{"compound": "MgHf2MnIr2Al2", "space_group": "P-4m2", "method": "r²SCAN", "field gradient Vzz (Al) [×10²¹ V/m²]": 0.27, "field gradient's asymmetry (Al)": 0.20, "quadrupole coupling size (Al) [MHz]": 0.957, "highest NQR line (Al) [MHz]": 0.285}
{"compound": "AuGeS", "space_group": "Pmn21", "method": "r²SCAN", "field gradient Vzz (Ge) [×10²¹ V/m²]": 4.00, "field gradient's asymmetry (Ge)": 0.86, "quadrupole coupling size (Ge) [MHz]": 19.0, "highest NQR line (Ge) [MHz]": 2.97, "field gradient Vzz (S) [×10²¹ V/m²]": -5.83, "field gradient's asymmetry (S)": 0.67}
{"compound": "FeV2O6", "space_group": "P42nm", "method": "r2SCAN+U", "field gradient Vzz (Fe) [×10²¹ V/m²]": -1.61, "field gradient's asymmetry (Fe)": 0.62}
{"compound": "Rb2Ce2ScS6", "space_group": "C2/m", "method": "r2SCAN+rVV10", "field gradient Vzz (Rb) [×10²¹ V/m²]": -5.62, "field gradient's asymmetry (Rb)": 0.07, "quadrupole coupling size (Rb) [MHz]": 18.1, "highest NQR line (Rb) [MHz]": 9.08, "field gradient Vzz (Sc) [×10²¹ V/m²]": -0.68, "field gradient's asymmetry (Sc)": 0.73}
{"compound": "natisite-type Li2VSiO5", "method": "r2SCAN+U", "field gradient Vzz (Li) [×10²¹ V/m²]": 0.28, "field gradient's asymmetry (Li)": 0.01, "quadrupole coupling size (Li) [MHz]": 0.267, "highest NQR line (Li) [MHz]": 0.134, "field gradient Vzz (V) [×10²¹ V/m²]": 11.5, "field gradient's asymmetry (V)": 0.00}
{"compound": "Y2MgRu2", "space_group": "C2/c", "method": "r²SCAN", "field gradient Vzz (Ru) [×10²¹ V/m²]": 2.44, "field gradient's asymmetry (Ru)": 0.56, "quadrupole coupling size (Ru) [MHz]": 27.1, "highest NQR line (Ru) [MHz]": 7.71}
{"compound": "La5Ni2Au5", "space_group": "C2/m", "method": "r²SCAN", "field gradient Vzz (Ni) [×10²¹ V/m²]": 5.97, "field gradient's asymmetry (Ni)": 0.89, "quadrupole coupling size (Ni) [MHz]": 23.4, "highest NQR line (Ni) [MHz]": 13.2}
{"compound": "Sr2Al3Ge", "space_group": "Pmm2", "method": "r²SCAN", "field gradient Vzz (Ge) [×10²¹ V/m²]": -1.77, "field gradient's asymmetry (Ge)": 0.75, "quadrupole coupling size (Ge) [MHz]": 8.39, "highest NQR line (Ge) [MHz]": 1.33}
{"compound": "BaGa2B2O7", "space_group": "Cmcm", "method": "r²SCAN", "field gradient Vzz (Ba) [×10²¹ V/m²]": -11.7, "field gradient's asymmetry (Ba)": 0.68, "quadrupole coupling size (Ba) [MHz]": 67.0, "highest NQR line (Ba) [MHz]": 36.0, "field gradient Vzz (Ga) [×10²¹ V/m²]": 2.29, "field gradient's asymmetry (Ga)": 0.39}
{"compound": "CaSc2Cu9", "space_group": "R-3m", "method": "r²SCAN", "field gradient Vzz (Ca) [×10²¹ V/m²]": 2.18, "field gradient's asymmetry (Ca)": 0.00, "quadrupole coupling size (Ca) [MHz]": 2.15, "highest NQR line (Ca) [MHz]": 0.460, "field gradient Vzz (Sc) [×10²¹ V/m²]": 0.23, "field gradient's asymmetry (Sc)": 0.00}
{"compound": "Sr5MgGa2", "space_group": "I4/mcm", "method": "r²SCAN", "field gradient Vzz (Mg) [×10²¹ V/m²]": -0.83, "field gradient's asymmetry (Mg)": 0.00, "quadrupole coupling size (Mg) [MHz]": 3.99, "highest NQR line (Mg) [MHz]": 1.20, "field gradient Vzz (Ga) [×10²¹ V/m²]": -6.26, "field gradient's asymmetry (Ga)": 0.42}
{"compound": "Ti3CPN", "space_group": "P-3m1", "method": "r²SCAN", "field gradient Vzz (C) [×10²¹ V/m²]": 0.38, "field gradient's asymmetry (C)": 0.00, "field gradient Vzz (P) [×10²¹ V/m²]": -3.37, "field gradient's asymmetry (P)": 0.00, "field gradient Vzz (N) [×10²¹ V/m²]": 0.09, "field gradient's asymmetry (N)": 0.00}
{"compound": "MnNiP", "space_group": "Pnma", "method": "r²SCAN", "field gradient Vzz (Mn) [×10²¹ V/m²]": 1.85, "field gradient's asymmetry (Mn)": 0.71, "quadrupole coupling size (Mn) [MHz]": 14.7, "highest NQR line (Mn) [MHz]": 4.09, "field gradient Vzz (Ni) [×10²¹ V/m²]": 1.77, "field gradient's asymmetry (Ni)": 0.16}
{"compound": "Pd14PtAg", "space_group": "Amm2", "method": "r²SCAN", "field gradient Vzz (Ag) [×10²¹ V/m²]": -1.67, "field gradient's asymmetry (Ag)": 0.76}
{"compound": "Cs3ZnF6", "space_group": "C2/m", "method": "r²SCAN", "field gradient Vzz (Zn) [×10²¹ V/m²]": 0.21, "field gradient's asymmetry (Zn)": 0.26, "quadrupole coupling size (Zn) [MHz]": 0.625, "highest NQR line (Zn) [MHz]": 0.185}
{"compound": "NiZn7", "space_group": "Fm-3m", "method": "r²SCAN", "field gradient Vzz (Ni) [×10²¹ V/m²]": 0.00}